Compound  Symmetry  Case  Method  Remark  Surface energy per unit area [J/m^2]
Cu4As(101) surface  I4/m, no. 87  9.3 Å thick layer  PBEsol+D3(BJ)  doubtful: it includes the strain energy of another functional's geometry  2.4
β-ditantalum nitride(11-20) surface  -  5.3 Å thick layer  PBEsol  -  3.4